Crystal  Case  Functional  Remark  Defect segregation energy with respect to bulk MoSi2 (negative = bound) [eV]
diffusion of the Si vacancy along the coincidence interface of tetragonal MoSi2(110) with N-terminated TiN(111)  matched at 4:9 surface cells, rotated by 0.1°, TiN strained by 0.9% and 0.6%  PBEsol  the same calculation in r2SCAN missed its lab check; an idealized interface  -0.88